Calculations on an O atom (in C5H13O2Si; bonded to C and Si; one of 2 alike) of the adsorbed product of the step Si-H* + Si(nPr)(OMe)3 → Si-Si(nPr)(OMe)2* + MeOH on hydrogen-passivated Si(100)-2×1 surface with a single H on every dimer atom (coverage = 0.85/nm2) with PBEsol ΔSCF on r2SCAN+rVV10 geometries (remark: not checked against measurements; the product may have lower forms) yield a core-level O 1s binding-energy shift (relative to O bonded to C and Si in gaseous Si(nPr)(OMe)3) of -1.19 eV.

Calculations on a V$_\text{Zn}$-Al$_\text{Zn}$ pair in zincite (zinc oxide) (charge -1, atom: O with 1 Al at 1.73 Å and 2 Zn at 1.93 to 1.94 Å, 1.7 Å from the defect) with HSE06 ΔSCF on r2SCAN geometries (remark: such values missed their lab check) yield an E$_B$(O 1s) − E$_B$(O 1s, perfect crystal) of -0.61 eV.

With r2SCAN ΔSCF on r2SCAN+rVV10 geometries, we obtain for an O atom (bonded to Mo) of intact adsorbed MoOCl4 on amorphous SiO$_2$ surface with OH at an areal density of 4.1 nm⁻² (coverage = 0.69/nm2) (remark: not checked against measurements; one small patch, and a learned potential made the glass; the surface is metastable, as it has a lower form) an O 1s core-level shift (CLS) from the line of O bound to Mo in gas-phase MoOCl$_4$ of -1.14 eV, an O 1s CLS in the initial-state approximation, relative to O bonded to Mo in isolated MoOCl$_4$ molecules of -0.43 eV and an electronic relaxation part of the oxygen 1s XPS shift, referenced to O attached to Mo in MoOCl$_4$ vapour of -0.71 eV.

With HSE06 ΔSCF on r2SCAN geometries, we obtain for an O atom (neighbours Zn at 1.94 Å (which has 4 O), Zn at 1.95 Å (4 O), In at 2.11 Å (5 O), Zn at 2.33 Å (5 O)) in a-InGaZnO$_4$ (quenched, defect-free, sample ID 1) (remark: not checked against measurements; a learned potential made the glass) an O 1s core-level shift (CLS) from the mean O binding energy in the pristine film of 0.09 eV.